First-principles data

| Compound | Symmetry | Case | Functional | Remark | Result |
|---|---|---|---|---|---|
| Mg₂SrBaSi₂ | P4mm | at T = 600 K | r2SCAN | metallic, and in good metals electrons carry most of the heat; the lattice part leaves out scattering by electrons, so may be too high | lattice thermal conductivity 1.8 W/(m K); isotopically pure lattice thermal conductivity 1.8 W/(m K); lattice thermal conductivity in 100 nm grains 1.4 W/(m K); lattice thermal diffusivity 1.2 mm²/s; isochoric heat capacity 1.50 MJ/(m³ K); heat capacity weighted anharmonic linewidth percent of frequency 3.8 |
| Ag₂SrBaAs₂ | P3̄m1 | at T = 300 K | r2SCAN+rVV10 | - | lattice thermal conductivity 2.8 W/(m K); isotopically pure lattice thermal conductivity 2.8 W/(m K); lattice thermal conductivity in 100 nm grains 2.1 W/(m K); lattice thermal diffusivity 1.8 mm²/s; isochoric heat capacity 1.56 MJ/(m³ K); heat capacity weighted anharmonic linewidth percent of frequency 1.9 |
| TiLi₂Cs₂O₄ | P1̄ | at T = 300 K | r2SCAN | - | lattice thermal conductivity 1.0 W/(m K); isotopically pure lattice thermal conductivity 1.1 W/(m K); lattice thermal conductivity in 100 nm grains 0.90 W/(m K); lattice thermal diffusivity 0.54 mm²/s; isochoric heat capacity 1.94 MJ/(m³ K); heat capacity weighted anharmonic linewidth percent of frequency 5.6 |
| PtPd₂ZnO₆ | Cmmm | at T = 300 K | r2SCAN | - | lattice thermal conductivity 17 W/(m K); isotopically pure lattice thermal conductivity 17 W/(m K); lattice thermal conductivity in 100 nm grains 9.2 W/(m K); lattice thermal diffusivity 6.1 mm²/s; isochoric heat capacity 2.78 MJ/(m³ K); heat capacity weighted anharmonic linewidth percent of frequency 1.3 |
| HfVO4 | C2/m | at 300 K | r2SCAN+U | - | lattice thermal conductivity 7.5 W/(m K); isotopically pure lattice thermal conductivity 7.5 W/(m K); lattice thermal conductivity in 100 nm grains 4.7 W/(m K); lattice thermal diffusivity 3.1 mm²/s; isochoric heat capacity 2.38 MJ/(m³ K); heat capacity weighted anharmonic linewidth percent of frequency 2.3 |
| In₂Ba₂O₅ | Ima2 | at T = 300 K | r2SCAN | - | lattice thermal conductivity 2.8 W/(m K); isotopically pure lattice thermal conductivity 2.8 W/(m K); lattice thermal conductivity in 100 nm grains 1.9 W/(m K); lattice thermal diffusivity 1.3 mm²/s; isochoric heat capacity 2.09 MJ/(m³ K); heat capacity weighted anharmonic linewidth percent of frequency 3.3 |
| YMnO3 | P63cm | at 300 K | r2SCAN+U | - | lattice thermal conductivity (a) 8.9 W/(m K); lattice thermal conductivity (b) 8.9 W/(m K); lattice thermal conductivity (c) 13 W/(m K) |
| CuCa₂F₆ | Cmce | at T = 300 K | r2SCAN | - | lattice thermal conductivity (a) 3.3 W/(m K); lattice thermal conductivity (b) 3.7 W/(m K); lattice thermal conductivity (c) 3.8 W/(m K) |
| PdGeO₄ | C2/m | at T = 600 K | r2SCAN+rVV10 | - | lattice thermal conductivity 26 W/(m K); isotopically pure lattice thermal conductivity 27 W/(m K); lattice thermal conductivity in 100 nm grains 16 W/(m K); lattice thermal diffusivity 7.6 mm²/s; isochoric heat capacity 3.40 MJ/(m³ K); heat capacity weighted anharmonic linewidth percent of frequency 1.7 |
| MnY₆Si₂S₁₄ | P3 | at T = 600 K | r2SCAN | - | lattice thermal conductivity (a) 1.1 W/(m K); lattice thermal conductivity (b) 1.1 W/(m K); lattice thermal conductivity (c) 1.1 W/(m K) |
| Cu15Si4 | I-43d | at 300 K | r2SCAN | metallic, and in good metals electrons carry most of the heat; the lattice part leaves out scattering by electrons, so may be too high | lattice thermal conductivity 1.3 W/(m K); isotopically pure lattice thermal conductivity 1.3 W/(m K); lattice thermal conductivity in 100 nm grains 1.1 W/(m K); lattice thermal diffusivity 0.39 mm²/s; isochoric heat capacity 3.28 MJ/(m³ K); heat capacity weighted anharmonic linewidth percent of frequency 4.2 |
| Mo₂La₅O₁₂ | P1 | at T = 600 K | r2SCAN+U | - | lattice thermal conductivity 2.4 W/(m K); isotopically pure lattice thermal conductivity 2.4 W/(m K); lattice thermal conductivity in 100 nm grains 2.0 W/(m K); lattice thermal diffusivity 0.94 mm²/s; isochoric heat capacity 2.52 MJ/(m³ K); heat capacity weighted anharmonic linewidth percent of frequency 6.2 |